Ir in place of one Mo atom in the top plane of the Mo(100) surface; rev-vdW-DF2 (remark: this method missed its lab check on pure metals); substitutional energy of Ir at the Mo site (μ_Ir and μ_Mo from the pure solids) -1.04 eV; energy of segregation from the corresponding site 4.6 Å deep to this site (negative if favorable) -1.10 eV
RP-type layered perovskite Sr4Ti3O10, (001) film clamped to the lattice of LaNiO3, space group Cmce, the ideal Ruddlesden-Popper cell's axes a ≤ b, single domain at 0 K and fixed strain; DFT-LDA (remark: the same calculation in r2SCAN+rVV10 missed its lab check; the Ruddlesden-Popper cell can't hold tilts that may lower it); mean static relative permittivity 61.4; static dielectric constant εs normal to the film plane 48.1; static dielectric constant ε0 in the a direction 68.1; total (electronic + ionic) dielectric constant along b 68.1; static dielectric constant along c 48.1
InGaZnO4 (amorphous, low density, 4.75 g/cm³), In atom (neighbours O at 2.06, 2.07, 2.13, 2.25, 2.28 and 2.31 Å; nearest metal Ga at 3.01 Å; 6.8 Å from the defect) at an O vacancy holding one H (charge 0; as H on metal; the missing O was bonded to 3 In; nearest metals In at 2.2 Å, In at 2.3 Å, In at 2.4 Å, Zn at 3.2 Å and In at 3.7 Å); LAK on r²SCAN geometries (remark: not checked against measurements; a learned potential made the glass; it may ionize in a larger cell; the isotropic part lacks core polarization; this form is never the stable one in HSE06); ¹¹⁵In isotropic hyperfine coupling constant 88.0 MHz; smallest-magnitude eigenvalue of the In-115 hyperfine matrix 86.0 MHz; second-strongest principal hyperfine coupling to the indium-115 nucleus 87.0 MHz; largest-magnitude principal value of the ¹¹⁵In hyperfine tensor 90.0 MHz
In-Ga-O in the amorphous phase (In:Ga at. ratio 3:1), O atom (bonded to 3 In and 1 Ga; 3.00 Å from the defect) at an O vacancy with one H 3.6 Å away (charge -1; as H on metal; the missing O was bonded to 3 In and 1 Ga; the metals nearest to the vacant site are Ga at 1.3 Å, In at 1.7 Å, In at 2.6 Å, In at 2.6 Å and In at 3.7 Å); DFT (r2SCAN) (remark: such values missed their lab check; a learned potential made the glass; metals trap two of the electrons, and in HSE06 such forms are almost never as stable as charge +1); oxygen-17 quadrupolar coupling C_Q 2.91 MHz; quadrupolar asymmetry 0.10
gas-phase ligand-exchange reaction SiCl(CH3)3 + GeH4 → SiH(CH3)3 + GeH3Cl; ωB97X-D3(BJ); length of the first reactant's silicon–chlorine bond undergoing reaction 2.08 Å; Mayer bond order (MBO) of the reactive Si–Cl bond in the first reactant 1.09; Hirshfeld charge of Si in the first reactant 0.39 e; reacting Ge-H bond distance in reactant 2 1.53 Å; second-reactant Mayer bond order for the Ge–H bond that undergoes reaction 0.96; germanium partial charge in reactant 2 (Hirshfeld scheme) 0.24 e
MgCp2 adsorbed on 4H-SiC(0001), with one H on each top Si atom, molecularly adsorbed at 1.02 per nm²; RPBE-D3//r²SCAN+rVV10 (remark: not checked against measurements); adsorption energy, negative when adsorption is favourable -0.33 eV
diffusion of the interstitial F along the Σ5 (310)[001] symmetric tilt grain boundary in L12 Al3Sc; DFT (r2SCAN) (remark: not checked against measurements); [1-30] migration barrier 1.45 eV
α-quartz SiO2, nearest-neighbor K_{i}–B_{Si} pair, +1 charge state, S = 1/2, symmetry close to C1; hybrid DFT (HSE06); total spin population on the B atoms 0.00 electrons; total spin population on the K atoms 0.00 electrons; total spin population on the O atoms 1.01 electrons; total spin population on the Si atoms -0.01 electrons